Simulation summary

formula  symmetry  system  method  remark  out-of-plane strain ε⊥ for the (100) orientation [%]
Ag2In2GaSn3  C222, No. 21  +1% (100) biaxial strain  DFT-r2SCAN  doubtful: the k-mesh, or the interpolation on it, may be too coarse  -1.128